DFT results

Within HSE, the Li(Mg) defect in rhombohedral Zn2Au4LaMg (R-3m) (1 in 4) (remark: doubtful) is found to have a substitution energy of 0.04 eV. The Ag(Cu) defect (site 1 of 2) in orthorhombic Cu3SrO4 (Cmmm) (1 in 12) was studied in GGA-PBEsol, where its substitution energy equals 1.06 eV. Within PET-MAD-S 1.6 (machine-learned potential), the Pb(Ga) defect in tetragonal ordered Zr2Ga0.5Al0.5 (P4/mcc) (1 in 4) is found to have a substitution energy of 0.78 eV. The Sn(As) defect (next to 4 Al) in trigonal Al3InAs2Sb2 (P3m1) (1 in 8) was studied in PET-OMat-S+D3(BJ) (machine-learned potential), where its substitution energy equals 1.40 eV. The Ca(Sn) defect in alpha-tin (1 in 32) was studied in PET-OMat-S (machine-learned potential), where its substitution energy equals 0.58 eV. Pt substituting for In in PdIn (Pm-3m) (1 in 16) was studied in HSE (remark: doubtful), where its substitution energy equals 0.63 eV. Within OFR2, the Ta(Hf) defect (12-fold site) in trigonal VHf6As2 (P31m) (1 in 18) (remark: doubtful: it includes the strain energy of another functional's geometry) is found to have a substitution energy of 0.15 eV. Au substituting for Rh in YRhBi2 (C2/m) (1 in 8) was studied in r²SCAN+SOC (remark: doubtful: it includes the strain energy of another functional's geometry), where its substitution energy equals 0.20 eV. The Sn(Ta) defect in tetragonal RhTaZr2 (P4/mmm) (1 in 8) was studied in r²SCAN, where its substitution energy equals -1.00 eV. The Sn(Bi) defect (8-fold site) in orthorhombic Bi2ZnCaBa (Cmc2_1) (1 in 12) was studied in r²SCAN, where its substitution energy equals 0.90 eV. The As(Te) defect in orthorhombic GaAgSeTe (I2_12_12_1) (1 in 8) was studied in PET-MAD-S 1.6+D3(BJ) (machine-learned potential), where its substitution energy equals 0.57 eV. Within WC, the Nb(V) defect in monoclinic CaV2O6 (calcium metavanadate) (C2/m) (1 in 6) (remark: doubtful: it includes the strain energy of another functional's geometry) is found to have a substitution energy of -0.62 eV. Within r²SCAN+SOC, W substituting for Hf (14-fold site) in Hf4O (C2/c) (1 in 24) (remark: doubtful: it includes the strain energy of another functional's geometry) is found to have a substitution energy of 2.09 eV. The Pb(Al) defect (site 1 of 2) in orthorhombic Al2In4P5As (Pmm2) (1 in 4) was studied in PET-OMat-S (machine-learned potential), where its substitution energy equals 1.87 eV. The I(Se) defect in a sheet of PtSSe (1 in 12) was studied in r²SCAN, where its substitution energy equals 1.31 eV. Within r²SCAN+D3(BJ), the I(Se) defect (site 3 of 5) in trigonal ordered Hf0.6Ti0.4Se2 (P-3m1) (1 in 30) is found to have a substitution energy of 0.53 eV.